First-principles data

KLiCd₃O₄ in #8, S(O) (site 1 of 4), 1 of 12 replaced; HSE06; calculated widest band gap in the vicinity of the Fermi level: 1.999 eV; calculated highest occupied to lowest unoccupied eigenvalue gap: 1.999 eV
SrMoN₃ in #1, As(N) (site 4 of 6), 1 of 18 replaced; HISS; calculated widest band gap in the vicinity of the Fermi level: 1.583 eV; calculated highest occupied to lowest unoccupied eigenvalue gap: 1.583 eV
Be₂SnGeP₄ in #82, (1 0 0) surface, slab thickness = 7.9 Å; vdW-DF2; WF: 5.32 eV
Sc2O in P-3m1, (11-20) surface, 4.8 Å film; r2SCAN; average nearest-neighbour interatomic distance: 2.091 Å; slab thickness between the outermost nuclei: 3.207 Å; shortest interatomic distance: 2.019 Å
dehydroxylated pyrophyllite (Al2Si4O11) in P-1, sheet, 1 layer; vdW-DF-C09; VBM depth below vacuum: 6.91 eV
ordered K₀.₆Na₀.₄I in #71; HSE06; calculated Eg^dir: 4.665 eV
K2NiF4-type Ca₂SiO₄ in #139, (0 0 1) surface, slab thickness = 17.4 Å; HSE06; electron affinity χ: 0.70 eV
PdNi₂ in #164, (101̄0) surface, slab thickness = 4.5 Å; HSE06; calculated energy gap: 0.00 eV
MoN in #156, Br(N), 1 of 18 replaced; r2SCAN; a-axis lattice constant: 2.903 Å; lattice parameter c: 2.881 Å; average of the 6 shortest interatomic distances from the doping site: 2.431 Å; change in cell volume per atom: 4.340 %
MgCdZn3Te5 in Cm, (010) surface, 6.6 Å film; HSE06; average nearest-neighbour interatomic distance: 2.651 Å; slab thickness between the outermost nuclei: 4.941 Å; shortest interatomic distance: 2.593 Å
1T'-TaTe₂, Se(Te) (site 3 of 3), 1 of 18 replaced; r²SCAN+D3(BJ); electronic density of states near the Fermi level (within about 0.4 eV): 0.371 states/eV per atom
Sc₃ZnGa₂ in #123, neutral Ga(Zn), supercell size: 24 atoms, reference: pure elements; MS-B86bl (remark: doubtful: it includes the strain energy of another functional's geometry); formation energy: -0.46 eV
Sr₂As in #139, Ge(As), 1 of 10 replaced; r²SCAN+D3(BJ)-ATM; total spin magnetic moment of the cell: 1 Bohr magnetons; largest local magnetic moment (spin contribution): 0.060 Bohr magnetons
IrPt₄Pd₃ in #139, (1 0 0) surface, slab thickness = 9.7 Å; HSE06 (remark: doubtful); electronic density of states near the Fermi level (within about 0.2 eV): 1.040 states/eV per atom
CsMgTlF₄ in #107; r2SCAN; calculated widest band gap in the vicinity of the Fermi level: 4.870 eV; calculated highest occupied to lowest unoccupied eigenvalue gap: 4.870 eV
AuGaSe2 in P42/m, neutral Se vacancy, 32-atom cell, from the pure elements; PBEsol; formation energy: 1.48 eV